Calculated properties

Crystal & Symmetry & Method & Remark & Result \\
\hline
SnSrN2 & I-42d, no. 122 & DFT-PBEsol & doubtful & static relative permittivity 15.9 \\
InZr4SiC2 & P-6m2, no. 187 & SevenNet-0 (machine-learned potential) & - & G_VRH 49.37 GPa; Young's modulus (Voigt–Reuss–Hill average) 131.9 GPa; C11 196.2 GPa; C12 101.6 GPa; C13 105.0 GPa; C33 186.4 GPa \\
Fe2SrC2 & I4/mmm, no. 139 & WC & - & mean density of states in a window of roughly ±0.2 eV centred on EF 0.569 states/eV per atom \\
LuSeCl & F-43m, no. 216 & AM05 & - & median photon energy hν for optical transitions 5.666 eV \\